rhombohedral C2NF3 [R3m], gap: G0W0
functional: G0W0 from r²SCAN
minimum vertical gap from one-shot GW before the excitonic correction: 13.07 eV

monoclinic Li3Y2InF12 [C2/c], gap: G0W0
functional: G0W0 from r²SCAN
remark: may be a smaller cell's indirect gap
minimum vertical gap from one-shot GW before the excitonic correction: 9.78 eV